First-principles data

## amorphous HfO2 with 6.7 OH per nm², reaction O-H* + Ru(tmm)(CO)3 → O-Ru(CO)3(tmm·H)* (Ru(tmm)(CO)3 = tricarbonyl(trimethylenemethane)ruthenium) at a full inhibitor layer of acetylacetone (enol) (bound by Hacac + OH* → C5H7O2* + H2O; 3.3 per nm²), less one molecule per cell,, 1.19 nm² cell, gas at 10 Pa
transition-state theory on r2SCAN+rVV10 results
remark: not checked against measurements; a higher saddle may lie on the way; an unconfirmed saddle; one patch of a glass that a learned potential made; the product can fall back, so it assumes a further step that takes 1 s; with estimated vibrations
lg(r_net / s⁻¹) per site, competing pathways excluded, T = 150 °C: -24.0
lg(r_net / s⁻¹) per site, competing pathways excluded, T = 250 °C: -22.2
lg(r_net / s⁻¹) per site, competing pathways excluded, T = 350 °C: -21.0

## SiO₂(101) (α-cristobalite, 4.9 Si-H/nm²), reaction Si-H* + MoCl5 → Si-MoCl4* + HCl, lateral cell area 1.63 nm², under 10 Pa of gas
transition-state theory on r2SCAN+rVV10 results
remark: this method missed its lab check on sticking probabilities; with estimated vibrations
log10 of the forward prefactor in s⁻¹ at 250 °C, with the adsorbed state as the initial state: 11.9
log10 k_fwd (k_fwd in s⁻¹, adsorbed reactant) at 250 °C: 0.2

## gas-phase reaction InMe2Et → InHMe2 + C2H4
PBE0-D3(BJ) results
absolute value of the TS imaginary frequency: 848 1/cm
interatomic distance between carbon and hydrogen in the transition state, for the bond that breaks: 1.685 Å
interatomic distance between indium and carbon in the transition state, for the bond that breaks: 2.400 Å
interatomic distance between indium and hydrogen in the transition state, for the bond that forms: 1.876 Å

## reaction Rh(CH₂CHCH₂)(CO)₂(g) + SiH₄(g) → Rh(SiH₃)(CO)₂(g) + CH₃CHCH₂(g)
ωB97M-V//ωB97X-D3(BJ) results
remark: not checked against measurements
ΔH_rxn at 298 K: 55.7 kJ/mol
Gibbs free energy of reaction at 100 °C and 1 bar: 36.6 kJ/mol
Gibbs free energy of reaction at 200 °C and 1 bar: 31.7 kJ/mol
Gibbs free energy of reaction at 300 °C and 1 bar: 26.9 kJ/mol
Gibbs free energy of reaction at 400 °C and 1 bar: 22.1 kJ/mol

## Hf₂Pt₃ (space group No. 139), r2SCAN-relaxed structure
r2SCAN + Boltzmann transport with a constant relaxation time results
remark: this method missed its lab check on Hall coefficients for a constant mean free path; the lattice has imaginary phonons at 295 K in one or more functionals; a component's sign depends on the scattering that is assumed
295 K ordinary Hall coeff. (low field, B along a, − for electrons, + for holes): 0.606 ×10⁻¹⁰ m³/C
RH (ordinary, B → 0, B ∥ c, T = 295 K, negative if electron-like): 0.094 ×10⁻¹⁰ m³/C
orientationally averaged weak-field ordinary Hall coefficient at 295 K: 0.436 ×10⁻¹⁰ m³/C

## fcc Cu(111)/F/hcp Ru(0001) interface (6.8 interlayer atoms/nm²), listed bottom to top, common cell with 13:12 surface unit cells, peak strain 1.4%, successive crystals' close-packed directions rotated 16°
r²SCAN results
remark: an idealized interface; a lower structure may exist
Q_Bader/A of the F: -5.0 e/nm²

## CH₃C(N)(O)N* dissociation to CH₃C(N)N* + O* at the (111) surface of copper
harmonic transition-state theory on r2SCAN+rVV10//rev-vdW-DF2 results
remark: the same calculation in rev-vdW-DF2 missed its lab check on barriers
200 °C forward rate constant, log10(k/s⁻¹): 12.0
300 °C forward rate constant, log10(k/s⁻¹): 12.2
400 °C forward rate constant, log10(k/s⁻¹): 12.3
log10 kb (s⁻¹ per site, unit coverages) at 300 °C: -1.1

## NH₂/H-terminated AlN(101̄0), with one NH₂ per surface Al and one H per surface N, reaction N-AlEt2* + H → N-AlEt* + C2H6 (ligand's removal by a hydrogen atom; following N-H* + AlEt3 → N-AlEt2* + C2H6; the grafted Al is bonded to one N and one NH2 of the surface), surface cell area 0.93 nm²
RPBE//r2SCAN+rVV10 results
remark: not checked against measurements
activation barrier from the adsorbed state: 0.56 eV
ETS − E(separated reactants): 0.66 eV
reverse barrier height with respect to the products in their adsorbed state: 2.53 eV
maximum uphill energy along the full pathway through desorption, from any state to any later one: 0.66 eV

## gas-phase reaction InH2(NHtBu) → InH + tBuNH2
r2SCAN-D4//PBE0-D3(BJ) results
remark: not checked against measurements
enthalpy of reaction at 298 K: 34.1 kJ/mol

## elementary step HCOOH* → CHOH* + O* on Cl-covered Mo(110) with 5.3 preadsorbed Cl atoms per nm², 1.12 nm² surface supercell
optB88-vdW//rev-vdW-DF2 results
remark: not checked against measurements; the layer rearranges into a higher form than its reference, and a lower one may exist
ΔE of reaction with adsorbates at infinite separation: -0.95 eV

## wurtzite Ga0.75Sc0.25N with Al on 25% of the cation sites, stress-free, one quasi-random Ga24Sc12Al12N48 cell, lowest unconstrained path found for polarization reversal in 48 formula units
HSE06 on r2SCAN+rVV10 geometries results
remark: not checked against measurements
switching barrier Eb: 79.0 meV per formula unit

## TiCl4 adsorbed on amorphous Ta2O5 with 4.7 OH per nm², coverage 0.79 per nm², intact
ωB97M-V//r2SCAN+rVV10 results
remark: not checked against measurements; distant slab atoms move, so it may depend on the cell's size; one small patch, and a learned potential made the glass; the surface is metastable, as it has a lower form
adsorbate binding energy Eb (more negative = stronger binding): -1.58 eV